Computed values

tetragonal CaO6Ru2Sr (I-42m), at 4 GPa
functional: DFT-PBEsol
unit cell dimension a: 5.380 Å
c: 7.830 Å
density: 6.241 g/cc
avg. NN distance rNN: 2.053 Å
shortest center-to-vertex distance in the O coordination polyhedron: 1.957 Å
longest center-to-vertex distance in the O coordination polyhedron: 1.961 Å

Pb2CGe (P3m1), at 8 GPa
functional: DFT (LDA)
unit cell dimension a: 3.472 Å
c: 15.72 Å
density: 10.10 g/cc
avg. NN distance rNN: 2.409 Å
d_avg (Pb site to first-shell neighbours): 2.419 Å

monoclinic AlGa2In3P6 (Cm), +2% uniaxial strain along [100]
functional: DFT-r2SCAN
unit cell dimension a: 13.63 Å
cell length b: 4.007 Å
c: 11.33 Å
density: 4.153 g/cc
avg. NN distance rNN: 2.422 Å
shortest center-to-vertex distance in the Ga coordination polyhedron: 2.376 Å

hexagonal BiC2V (P63mc)
functional: PBE+D3(BJ)
unit cell dimension a: 3.349 Å
c: 13.64 Å
density: 7.118 g/cc
avg. NN distance rNN: 2.016 Å
shortest center-to-vertex distance in the C coordination polyhedron: 1.909 Å
longest center-to-vertex distance in the C coordination polyhedron: 1.966 Å